First-principles data

formula	space group	case	method	remark	result	lab value
tetragonal Pt3RhCu2Al6	I4mm, #107	+2% biaxial strain in the (001) plane	r2SCAN meta-GGA	-	volume 14.0 Å³/atom	-
BaAu2O2	I41/amd	-	HSE06 hybrid DFT	-	electron effective mass 0.34 m_e	-
cubic YSc3S4	Pm-3m, #221	-	r2SCAN meta-GGA	-	density of states within about 0.4 eV of the Fermi level 0.524 states/eV per atom; shear modulus (Hill average) 55.90 GPa; Young's modulus (Hill average) 142.1 GPa; highest zone-centre vibration of the computed cell 361.2 cm⁻¹; energy of mixing from ScS and YS in the Fm-3m structure 31.06 meV/atom; Poisson's ratio (Hill average) 0.271	-
PdSeO4	C2/c	+3.6% uniaxial strain along [100], other dimensions held	GGA-PBEsol	without LO-TO splitting	highest zone-center phonon 796 cm-1	-
rhombohedral CsAcSeTe	R3m, #160	-2.4% uniaxial strain along [0001], other dimensions held	r²SCAN+D3(BJ)-ATM	-	energy relative to the unstrained cell 3.534 meV/atom; uniaxial stress, positive in tension -1.139 GPa	-
tetragonal Fe8In	I4/mmm, #139	-	r²SCAN+rVV10	-	volume 12.6 Å³/atom	-
orthorhombic LaNi2BiC	Cmcm, #63	-	r2SCAN meta-GGA	without LO-TO splitting	highest zone-center phonon 931 cm-1	-
C49-titanium disilicide	-	+4.5% uniaxial strain along [001], other dimensions held	r2SCAN meta-GGA	-	mean distance to the nearest neighbour 2.541 Å; shortest distance from Si to its first shell of neighbours 2.419 Å; longest distance from Si to its first shell of neighbours 3.216 Å	-
monoclinic Ta2Nb2Pt	Cm, #8	+3.6% uniaxial strain along [010]	DFT-LDA	-	computed band gap 0.00 eV	-
monoclinic Ag2ZnSiS2TeSe	Cm, #8	-	GGA-PBEsol	-	shear modulus (Hill average) 18.43 GPa; Young's modulus (Hill average) 50.09 GPa; highest zone-centre vibration of the computed cell 442.9 cm⁻¹; energy of mixing from Ag2ZnSiS2Te2 and Ag2ZnSiS2Se2 in the Fmm2 structure -2.090 meV/atom; Poisson's ratio (Hill average) 0.359; longitudinal speed of sound in a polycrystal 3.996 km/s	-
tetragonal CrGe2	I4/mmm, #139	-	GGA-PBEsol	without LO-TO splitting	highest zone-center phonon 285 cm-1	-
BaCu2O2	I41/amd	-	r2SCAN meta-GGA	-	lowest optical phonon at the zone centre (negative if imaginary) 50.01 cm⁻¹	-
stannite-type copper zinc germanium sulfide	-	+0.8% uniaxial strain along [001]	HLE17	-	computed band gap 1.15 eV	unstrained Cu2ZnGeS4 (stannite, I-42m): band gap = 2.25 eV (300 K, direct)
rhombohedral Mg3Zn4Te7	R3m, #160	-	AM05	-	electron effective mass 0.11 m_e	-
monoclinic GaBr2I	C2/m, #12	at 1 GPa	HSE06+D3	-	lattice constant a 12.37 Å; lattice constant b 7.516 Å; lattice constant c 7.424 Å; density 4.167 g/cm³; mean distance to the nearest neighbour 2.366 Å; shortest distance from Br to its first shell of neighbours 2.268 Å	-
rhombohedral MnPtO3	R-3, #148	-	r2SCAN meta-GGA	-	lowest optical phonon at the zone centre (negative if imaginary) 146.8 cm⁻¹	-
Mn6InGaC2	Fm-3m	-	DFT-LDA	-	magnetic moment 1.21 μB/atom	-
monoclinic Mg3ZnO4	C2/m, #12	at 4.5 GPa	GGA-PBEsol	-	lowest optical phonon at the zone centre (negative if imaginary) 161.5 cm⁻¹; mean lattice thermal conductivity at 300 K 16.80 W/(m K); mean lattice thermal conductivity at 300 K with a single isotope of each element 17.61 W/(m K)	-
orthorhombic Sr2Co3O5	Immm, #71	-	HISS	doubtful: it relaxed to a cell whose proportions differ from the given one's by over 8%	magnetic moment 0.90 μB/atom	-
TiAu2Al	Fm-3m	-	PET-OMAD-S (machine-learned potential)	-	shear modulus (Hill average) 27.93 GPa; Young's modulus (Hill average) 78.66 GPa; elastic constant C11 154.6 GPa; elastic constant C12 137.2 GPa; elastic constant C44 57.66 GPa; Poisson's ratio (Hill average) 0.408	-
trigonal CdHg4Zn3S8	P3m1, #156	-	Stillinger-Weber (force field)	-	shear modulus (Hill average) 29.48 GPa; Young's modulus (Hill average) 78.84 GPa; elastic constant C11 125.7 GPa; elastic constant C12 60.70 GPa; elastic constant C13 57.04 GPa; elastic constant C33 125.7 GPa	-
fluorite-type nickel disilicide	-	+2.4% biaxial strain in the (111) plane	r2SCAN meta-GGA	without LO-TO splitting	highest zone-center phonon 334 cm-1	-
orthorhombic Co2Pd3Pt3	Fmmm, #69	-	PBEsol+DMFT	-	largest lasting moment of a d shell in the paramagnet 1.835 μB; largest instantaneous moment of a d shell 1.999 μB	-
hexagonal dinickel germanide	P6_3/mmc, #194	+1% biaxial strain in the (11-20) plane	PET-OMat-S (machine-learned potential)	-	energy relative to the unstrained cell 1.502 meV/atom; mean in-plane stress, positive in tension 1.960 GPa	-